{"formula": "SiH3Cl on O-precovered Ru(0001) (quarter monolayer, hcp hollows, 2×2 periodicity)", "case": "coverage 0.99 per nm², intact", "xc": "vdW-DF2", "remark": "not checked against measurements; at best metastable, as a reacted form is lower in r2SCAN+rVV10", "adsorption energy (negative if bound) [eV]": -0.49}
{"formula": "adsorbed AlI on Mo(321)", "xc": "optB88-vdW//rev-vdW-DF2", "remark": "the same calculation in rev-vdW-DF2 missed its lab check", "adsorption energy (negative if bound) [eV]": -3.94, "formation energy (against Al(s), HI(g) and H2(g)) [eV]": -3.62}
{"formula": "N2H4 on fluorinated m-HfO2(001) (7.6 bridging F/nm²)", "case": "coverage 0.95 per nm², intact", "xc": "ωB97M-V//r²SCAN+rVV10", "remark": "not checked against measurements; one of several forms of this termination; the surface is metastable, as it has a lower form", "adsorption energy (negative if bound) [eV]": -2.16}
{"formula": "(benzene)(1,3-cyclohexadiene)ruthenium adsorbed on bare monoclinic WO3(001)", "case": "coverage 0.92 per nm², intact", "xc": "HSE06-D3//r²SCAN+rVV10", "remark": "not checked against measurements; its spin isn't that in which it was relaxed; the program warned about an electronic state; the gap nearly closes, so it's sensitive to the cell and method", "adsorption energy (negative if bound) [eV]": -1.38}
{"formula": "Ti(NEtMe)4 adsorbed on α-cristobalite SiO2(101) with 4.9 single silanols per nm²", "case": "coverage 0.61 per nm², intact", "xc": "ωB97M-V//r²SCAN+rVV10", "remark": "the same calculation in r2SCAN+rVV10 missed its lab check; at best metastable, as a reacted form is lower in r2SCAN+rVV10", "adsorption energy (negative if bound) [eV]": -1.19}
{"formula": "CH3NCCH2* on Si-terminated CoSi2(111)", "xc": "optB88-vdW//rev-vdW-DF2", "remark": "the same calculation in rev-vdW-DF2 missed its lab check", "adsorption energy (negative if bound) [eV]": -2.29, "formation energy (against CH4(g), NH3(g) and H2(g)) [eV]": 2.74}
{"formula": "SiH4 on the fluorinated rutile TiO2(110) surface carrying 5.2 terminal and 5.2 bridging F atoms per nm²", "case": "coverage 0.87 per nm², intact", "xc": "r²SCAN+rVV10 in VASP", "remark": "not checked against measurements; depends on the slab's thickness; the surface is metastable, as it has a lower form; at best metastable, as a reacted form is lower in r2SCAN+rVV10", "adsorption energy (negative if bound) [eV]": -0.18}
{"formula": "W(C6H6)2 on Si-terminated tetragonal WSi2(112)", "xc": "optB88-vdW//rev-vdW-DF2", "remark": "the same calculation in rev-vdW-DF2 missed its lab check", "adsorption energy (negative if bound) [eV]": -1.38, "formation energy (against W(s), CH4(g) and H2(g)) [eV]": 13.81}